First-principles data

substitutional N on the O site in amorphous Ga-Zn-O (Ga:Zn = 1:5), at an O site originally bonded to Ga at 1.81 Å, Zn at 1.86 Å, Zn at 1.92 Å by DD-PBE0 (remark: a learned potential made the glass; not checked against measurements, and a related check on crystals missed; one site in one model; includes a lasting rearrangement of the glass) -> (1+/1-) CTL below the CBM 0.95 eV, (1+/1-) CTL above the VBM 2.65 eV
initially bare InP(110), after adsorbing 0.7 HCl per nm², 1.47 nm² cell by r2SCAN+rVV10 (remark: this method missed its lab check on level shifts) -> shift of the vacuum level from the unmodified surface, relative to the potential deep in the slab 0.29 eV
Zr on the Al site at the 180° domain boundary on the (213̄0) plane in wurtzite AlN, an IDB* with a kink every 2½ cells, whose step moves those kinks, charge +1, one defect per 82 Å² of wall by HSE06 on r2SCAN+rVV10 geometries (remark: not checked against measurements) -> total barrier to moving the same area of domain wall with no defect present 1.011 eV
InP (F-43m) at a substitutional Bi doping level of 3.1×10²⁰ cm⁻³ (P-site dopant fraction x = 1.56%), periodic array of neutral dopants, at the undoped r2SCAN+rVV10 lattice, no spin-orbit coupling by LAK on r2SCAN geometries (remark: not checked against measurements) -> electron–dopant scattering potential (rms matrix element × cell volume) for states 0.93 Å⁻¹ apart and 0.88 eV from the band edge 39 eV Å³
alpha-As2Te3 (C2/m), Si on As's site, on the 4i site with 6 Te neighbours at a mean 2.87 Å by DD-RSH-CAM -> nearest-neighbour Si–Te distance, charge state +1 2.64 Å, Si off-site displacement, q = +1 0.08 Å, nearest-neighbour Si–Te distance, charge state 0 2.68 Å, Si off-site displacement, q = 0 0.06 Å, nearest-neighbour Si–Te distance, charge state -1 2.72 Å, Si off-site displacement, q = -1 0.11 Å
isolated system of one neutral oxygen atom and one neutral strontium atom, lowest electronic state found, classical scattering by the repulsive part of the potential, by centre-of-mass energy by scalar-relativistic PBE0 (remark: not checked against measurements) -> momentum-transfer cross section at 100 eV 2.61 Å², momentum-transfer cross section at 300 eV 1.60 Å², momentum-transfer cross section at 1000 eV 0.769 Å², momentum-transfer cross section at 3000 eV 0.341 Å²
fully strained (unrelaxed in-plane) epitaxial Hf layer on Ti(0001) by rev-vdW-DF2 (remark: the same calculation in r2SCAN+rVV10 missed its lab check on wetting; the slab's magnetism may be an artefact) -> ΔE per atom for adding monolayer 1 from unstrained bulk metal (< 0 for wetting) 0.15 eV, energy change per atom on transferring metal from its unstrained bulk to monolayer 2 0.26 eV, energy change per atom on transferring metal from its unstrained bulk to monolayer 3 0.20 eV, surface energy change Δγ at 1 ML, with the film metal referenced to its bulk 0.32 J m⁻², average energy per atom to desorb the whole first monolayer as free atoms 6.33 eV, energy per atom to bury the first monolayer beneath the top substrate layer 0.16 eV
indium gallium zinc oxide (R3m), interstitial F atom, with the pure elements as reservoirs by HSE (remark: a lower state may be missing; not checked against measurements) -> midgap formation energy 0.28 eV, defect charge state q (E_F at midgap) -1 e, E_form at the VBM (q = +1) 0.00 eV, E_form at the VBM (q = 0) 0.73 eV, E_form at the VBM (q = -1) 1.80 eV
the transition state of the gas-phase ligand exchange WF6 + AlH(CH3)2 → WHF5 + Al(CH3)2F, singlet path, step 1 of 2 by ωB97X-D3(BJ) -> Al–F distance (bond formed in the reaction) 2.06 Å, Mayer bond order of the Al–F bond formed in the reaction 0.24
amorphous In-Ga-Zn oxide (In:Ga:Zn = 1:3:2), Zn atom (bonded to 4 O at 1.92 to 2.15 Å), defect-free, quenched sample 1 by HSE06 on r2SCAN geometries (remark: such values missed their lab check; a learned potential made the glass) -> zinc-67 quadrupolar coupling C_Q 22.8 MHz
Σ53 (6-41)[11-2] symmetric tilt grain boundary in bcc W by PBEsol + spin-orbit coupling + Landauer transport (remark: the same calculation in r2SCAN missed its lab check) -> specific resistance 1.42 fΩ m², average reflection probability R 52.4 %, Landauer conductance per unit area 0.3680 ×10¹⁵ S/m²
iridium (Fm3̄m), substitutional Pd on the Ir site at the maximum of the generalized stacking fault energy (GSFE) curve for 1/6[112̄] slip on the (111) plane by PBEsol on r2SCAN geometries (remark: not checked against measurements) -> segregation energy at the site closest to the fault plane (negative = bound) -0.204 eV